Simulation summary

Formula, Symmetry, Functional, Result
ordered Si₁.₅Ge₁.₅N₄, #6, GGA-PBE, average distance from Ge to its 4 nearest neighbors 1.844 Å; average distance from Si to its 4 nearest neighbors 1.760 Å
Ti₂GeO₆, #5, GGA-PBE, average distance from Ge to its 4 nearest neighbors 1.761 Å; average distance from Ti to its 4 nearest neighbors 1.821 Å
Si₃Sn₂Ge, #8, GGA-PBEsol, average distance from Ge to its 4 nearest neighbors 2.546 Å; average distance from Sn to its 4 nearest neighbors 2.595 Å
ordered HfGe₀.₅Si₁.₅N₄, #6, GGA-PBEsol, average distance from Ge to its 4 nearest neighbors 1.840 Å; average distance from Hf to its 4 nearest neighbors 2.033 Å
Sn₂Ge₃Si₇, #8, GGA-PBE, average distance from Ge to its 4 nearest neighbors 2.488 Å
ordered Sn₀.₂₅Si₀.₅Ge₀.₂₅O₂, #5, GGA-PBEsol, average distance from Ge to its 4 nearest neighbors 1.743 Å; average distance from Sn to its 4 nearest neighbors 1.945 Å
ordered Ge₀.₂₅Si₀.₇₅, #10, GGA-PBE, average distance from Ge to its 4 nearest neighbors 2.426 Å
ordered LiSi₀.₅Ge₀.₅TaO₅, #5, GGA-PBEsol, average distance from Ge to its 4 nearest neighbors 1.750 Å; average distance from Si to its 4 nearest neighbors 1.641 Å
HfGeSi₄N₈, #6, GGA-PBEsol, average distance from Ge to its 4 nearest neighbors 1.869 Å; average distance from Hf to its 4 nearest neighbors 1.985 Å
ordered Si₀.₅Ge₀.₅C₇, #44, GGA-PBE, average distance from Ge to its 4 nearest neighbors 1.816 Å
ordered Sn₀.₅SiGe₁.₅N₄, #6, r²SCAN, average distance from Ge to its 4 nearest neighbors 1.849 Å; average distance from Si to its 4 nearest neighbors 1.753 Å
GeSiN2O, Cm, DFT-LDA, average distance from Ge to its 4 nearest neighbors 1.802 Å